We ran DFT-r2SCAN on the (110) surface of Ti-Ni-Cu-Al compound TiNiCuAl [F4̄3m, cubic] (6.2 Å thick film) and found that its density of states within about 0.2 eV of the Fermi level is 0.734 states/eV per atom.
We ran DFT-PBEsol on the (110) surface of scandium hafnium palladium germanide Sc₂HfPd₃Ge₃ [Amm2, orthorhombic] (7.3 Å thick film) and found that its density of states within about 0.2 eV of the Fermi level is 0.588 states/eV per atom.
We ran DFT-HSE06 on In5Te2SeS2 [R-3m] (remark: doubtful) and found that its density of states within about 0.2 eV of the Fermi level is 0.307 states/eV per atom.
When the (010) surface of ruthenium indium oxide RuInO₄ [P2/c, monoclinic] (11.4 Å thick film) is calculated with optB88-vdW (remark: not the ground state), the density of states within about 0.2 eV of the Fermi level is 0.679 states/eV per atom, the spin polarisation near the Fermi level is 14.57 % and the largest spin moment on one atom is 1.241 μB.
We ran LDA+SOC on YScCS [R3m, rhombohedral] and found that its density of states within about 0.2 eV of the Fermi level is 0.066 states/eV per atom.
When the Y-Ti-Al compound YTi₂Al₄ [I4/mmm, tetragonal] is calculated with DFT-PBEsol, the density of states within about 0.2 eV of the Fermi level is 1.030 states/eV per atom, the shear modulus (Hill average) is 65.45 GPa, the Young's modulus (Hill average) is 161.3 GPa, the elastic constant C11 is 172.7 GPa, the elastic constant C12 is 79.89 GPa and the elastic constant C13 is 62.34 GPa.
When Ta₃NbC₂N₂ [P6̄m2, hexagonal] is calculated with r²SCAN+SOC, the density of states within about 0.2 eV of the Fermi level is 0.512 states/eV per atom.
We ran DFT-HSE06 on the (100) surface of Ba-La compound Ba₈La [I4/mmm, tetragonal] (19.0 Å thick film) and found that its density of states within about 0.2 eV of the Fermi level is 1.515 states/eV per atom.
When the (111) surface of Y-Ga compound YGa₃ [Pm3̄m, cubic] (14.6 Å thick film) is calculated with r²SCAN+rVV10, the density of states within about 0.2 eV of the Fermi level is 0.331 states/eV per atom.
We ran DFT-PBEsol on the (101) surface of zirconium telluride Zr₅Te₄ [I4/m, tetragonal] (7.2 Å thick film) and found that its density of states within about 0.2 eV of the Fermi level is 0.987 states/eV per atom.
When the (010) surface of Fe-Co-Ni compound Fe₃CoNi₆ [P2₁/m, monoclinic] (4.0 Å thick film) is calculated with WC, the density of states within about 0.2 eV of the Fermi level is 1.063 states/eV per atom, the spin polarisation near the Fermi level is -68.70 % and the largest spin moment on one atom is 2.994 μB.
When the (100) surface of HfRuNiSi2 [I-4m2] (3.8 Å film) is calculated with DFT-HSE06, the density of states within about 0.2 eV of the Fermi level is 0.297 states/eV per atom.